First-principles data

1. Ca4Cd2SbAsBi2 (Cm, no. 8): r²SCAN+SOC computed VBM–CBM gap 0.2 eV
2. MgZnSe2 (Pna21, no. 33): LDA hole effective mass (harmonic mean over directions) 0.376 m_0
3. AlWN3 (P21/m, no. 11): r²SCAN lowest zone-centre optic mode frequency (negative when imaginary) 76.90 cm^-1, orientationally averaged electronic relative permittivity εr,∞ 6.283, isotropically averaged refractive index n(λ → ∞) 2.506
4. Hf2Se (P63/mmc, no. 194): PBEsol intrinsic resistivity at 300 K 56 micro-ohm cm